formula	symmetry	system	theory	remark	surface energy [J/m²]
In5NP4(11-20) surface	R3m, No. 160	d_slab = 8.1 Å	PET-MAD-S 1.6+D3(BJ) (machine-learned potential)	-	0.74
CsYbI3	Pnma	(001) surface, 8.3 Å film	MACE-MPA-0 (machine-learned potential)	-	0.15
RhNb4Ti4(100) surface	I4/mmm, No. 139	d_slab = 9.6 Å	HISS	doubtful: it includes the strain energy of another functional's geometry	1.95
PdPtMn2(110) surface	Pmmm, No. 47	d_slab = 6.6 Å	PBEsol	not the ground state	1.64
IrBa3O7(100) surface	P4/mbm, No. 127	d_slab = 7.8 Å	PBEsol	-	0.26
Al2Pt8Rh(001) surface	C2/m, No. 12	d_slab = 11.8 Å	HSE06	doubtful: it includes the strain energy of another functional's geometry	1.91
Mg2RuIn	P63/mmc	(0001) surface, 4.2 Å film	PBEsol	-	1.06
InPd4Sb3	Imm2	(010) surface, 5.6 Å film	r2SCAN+SOC	doubtful: it includes the strain energy of another functional's geometry	1.09